According to r2SCAN molecular dynamics, the recoil ejection of Cl from the surface of initially clean a-InGaZnO4 carrying 1.7 HCl per square nanometre (single trajectory, Cl bonded to 1 surface Ga atom and 0.61 Å lower than the highest atom, given 5.158 eV of kinetic energy along the outward normal, 1.16 nm² supercell, T = 0 K) (remark: a learned potential made the glass) has a potential energy change at 10.3 fs of 0.83 eV, a potential energy change at 20.8 fs of 1.83 eV, a potential energy change at 34.3 fs of 2.70 eV, a potential energy change at 50.8 fs of 3.38 eV, a potential energy change at 68.8 fs of 3.74 eV and a potential energy change at 91.3 fs of 3.98 eV.
According to r2SCAN molecular dynamics, one impact of a neutral 50 eV Ar atom on reconstructed, unterminated β-Si3N4(0001) slab (55° from the surface normal, b = 0.82 Å from N (0.5 Å below top) and b = 1.53 Å from Si (1.9 Å below top), T_slab = 0 K, depth below the uppermost host atom, negative above) (remark: one trajectory, not a mean) has a potential energy change at 0.8 fs of -0.03 eV, a potential energy change at 5 fs of -0.04 eV, a potential energy change at 9.2 fs of -0.02 eV, a potential energy change at 13.4 fs of 0.01 eV, a potential energy change at 17.6 fs of 0.08 eV and a potential energy change at 21.7 fs of 0.36 eV.
According to r2SCAN molecular dynamics, the recoil ejection of MoN from the surface of clean Mo(100) + 1.3 N/nm² (MoN kicked as a unit along the outward surface normal, shared ligands included, bound by 9 Mo-Mo and 4 N-Mo bonds, Mo 0.60 Å below the topmost atom, 0.79 nm² supercell, T = 0 K, one 8.047 eV recoil trajectory) has a potential energy change at 15.04 fs of 1.51 eV, a potential energy change at 30.85 fs of 2.63 eV, a potential energy change at 53.29 fs of 3.78 eV, a potential energy change at 75.75 fs of 4.69 eV, a potential energy change at 101.01 fs of 6.09 eV and a potential energy change at 145.92 fs of 6.19 eV.
At the r2SCAN molecular dynamics level, the recoil ejection of Ru from the surface of clean Ru(10-10) surface (outermost ruthenium atom, bonded to 8 Ru neighbors in the surface, launched outward along the normal with 8.388 eV, 0.92 nm² surface cell at 0 K, one trajectory) shows a potential energy change at 150.46 fs of 7.40 eV and a potential energy change at 198.46 fs of 7.47 eV.
At the r2SCAN molecular dynamics level, one impact of a neutral 50 eV Ar atom on Si(100)-(2×1) with F-saturated dimers (1 F on each dimer Si) (θi = 0°, aim point 0.1 Å off the centre of the largest gap between the top atoms, impact parameters 1.89 Å to Si (1.2 Å below the top) and 0.15 Å to Si (2.5 Å below the top), T = 0 K, depth zero at the host's topmost atom and positive inward) (remark: one trajectory, not a mean) shows a potential energy change at 0.8 fs of -0.03 eV, a potential energy change at 5 fs of 0.01 eV, a potential energy change at 9.2 fs of 0.10 eV, a potential energy change at 13.4 fs of 0.22 eV, a potential energy change at 17.6 fs of 0.75 eV and a potential energy change at 21.8 fs of 2.95 eV.
At the r2SCAN molecular dynamics level, the recoil ejection of O from the surface of clean Cu2O(111) surface (O sitting 0.01 Å below the top atom, 3-fold coordinated to substrate Cu, one run after a 7.197 eV kick straight out along the normal, lateral cell area 1.24 nm², 0 K) shows a potential energy change at 5.94 fs of 1.22 eV, a potential energy change at 12.99 fs of 3.66 eV, a potential energy change at 23.17 fs of 5.33 eV, a potential energy change at 34.65 fs of 5.66 eV, a potential energy change at 51.74 fs of 5.81 eV and a potential energy change at 72.74 fs of 6.24 eV.
At the r2SCAN molecular dynamics level, one impact of a neutral 25 eV Ar atom on bare Al(100) (incident along the normal, on a line that passes 1.06 Å from Al at the top and 1.96 Å from Al at the top, slab at 0 K, depths below the host's highest atom, negative above it) (remark: one trajectory, not a mean) shows a potential energy change at 36 fs of 8.09 eV, a potential energy change at 49.9 fs of 12.09 eV, a potential energy change at 131.7 fs of 11.52 eV, a potential energy change at 201.9 fs of 8.37 eV, a potential energy change at 229.1 fs of 7.25 eV and a potential energy change at 283.7 fs of 6.47 eV.
According to r2SCAN molecular dynamics, the recoil ejection of Br from the surface of clean amorphous HfO2 after replacing O with 2 Br at 0.8 nm⁻² (Br sitting 0.40 Å below the top atom, 2-fold coordinated to substrate Hf, one run after a 6.696 eV kick straight out along the normal, lateral cell area 1.19 nm², 0 K) (remark: the fragment may still share charge with the slab where its flight was stopped; a learned potential made the glass) has a potential energy change at 116.64 fs of 4.37 eV and a potential energy change at 140.64 fs of 4.64 eV.
According to r2SCAN molecular dynamics, the recoil ejection of Ir from the surface of clean Ir(100) surface (outermost iridium atom, bonded to 8 Ir neighbors in the surface, launched outward along the normal with 9.032 eV, 1.18 nm² surface cell at 0 K, one trajectory) has a potential energy change at 187.58 fs of 7.74 eV and a potential energy change at 247.58 fs of 7.91 eV.
According to r2SCAN molecular dynamics, one impact of a neutral 50 eV Ar atom on bare TiN(100) (incident at 30° from the normal, on a line that passes 0.06 Å from N at the top and 1.98 Å from Ti 0.2 Å below the top, slab at 0 K, depths below the host's highest atom, negative above it) (remark: one trajectory, not a mean) has a potential energy change at 262.2 fs of 17.31 eV and a potential energy change at 428.2 fs of 12.24 eV.
At the r2SCAN molecular dynamics level, one impact of a neutral 5 eV H atom on bare MgO(100) (incident along the normal, aimed at a point 0.1 Å from the highest Mg atom, on a line that passes 0.10 Å from Mg at the top and 0.09 Å from O 2.1 Å below the top, slab at 0 K, depths below the host's highest atom, negative above it) (remark: one trajectory, not a mean) shows a potential energy change at 0.3 fs of -0.04 eV, a potential energy change at 2.3 fs of -0.09 eV, a potential energy change at 4.3 fs of -0.13 eV, a potential energy change at 6.4 fs of 0.87 eV, a potential energy change at 8.7 fs of 4.78 eV and a potential energy change at 10.3 fs of 1.67 eV.
At the r2SCAN molecular dynamics level, the recoil ejection of H from the surface of surface obtained by adding 0.8 HCl units per nm² to clean Ge(100) with p(2×2) dimer buckling (single trajectory, H bonded to 1 surface Ge atom and 0.52 Å lower than the highest atom, given 3.266 eV of kinetic energy along the outward normal, 1.28 nm² supercell, T = 0 K) shows a potential energy change at 2.28 fs of 1.04 eV, a potential energy change at 5.35 fs of 2.29 eV, a potential energy change at 10 fs of 2.80 eV and a potential energy change at 16.69 fs of 3.01 eV.
According to r2SCAN molecular dynamics, the recoil ejection of Sb from the surface of clean GaSb(110) surface (single recoil event of 7.927 eV, outermost Sb knocked outward at 0° to the surface normal, 3 Sb-Ga bonds to the substrate, 1.58 nm² supercell at 0 K) has a potential energy change at 159.54 fs of 5.56 eV and a potential energy change at 207.54 fs of 6.26 eV.
According to r2SCAN molecular dynamics, the recoil ejection of O from the surface of bare anatase TiO2(101) (single recoil event of 9.947 eV, outermost O knocked outward at 0° to the surface normal, 2 O-Ti bonds to the substrate, 1.16 nm² supercell at 0 K) has a potential energy change at 70.17 fs of 8.15 eV.
At the r2SCAN molecular dynamics level, the recoil ejection of CuI from the surface of clean Cu(111) + 4.6 I/nm² (CuI kicked as a unit along the outward surface normal, shared ligands included, bound by 9 Cu-Cu and 2 I-Cu bonds, Cu 2.22 Å below the topmost atom, 0.66 nm² supercell, T = 0 K, one 6.109 eV recoil trajectory) shows a potential energy change at 190.18 fs of 3.77 eV, a potential energy change at 226.05 fs of 3.93 eV, a potential energy change at 261.74 fs of 4.01 eV, a potential energy change at 309.57 fs of 4.02 eV, a potential energy change at 363.38 fs of 4.30 eV and a potential energy change at 429.15 fs of 4.72 eV.
According to r2SCAN molecular dynamics, one impact of a neutral 25 eV Kr atom on amorphous SiO2 with a free OH surface concentration of 1.4 × 10¹⁴ cm⁻² (incident along the normal, aimed at a point 0.1 Å from the highest Si atom, on a line that passes 1.28 Å from O at the top and 1.96 Å from H 0.1 Å above the top, slab at 0 K, depths below the host's highest atom, negative above it) (remark: the total energy wasn't well conserved; one trajectory, not a mean; a learned potential made the glass) has a potential energy change at 121.3 fs of 13.77 eV, a potential energy change at 161.8 fs of 14.44 eV, a potential energy change at 203.2 fs of 13.93 eV, a potential energy change at 284 fs of 11.48 eV, a potential energy change at 324.5 fs of 10.34 eV and a potential energy change at 365 fs of 10.28 eV.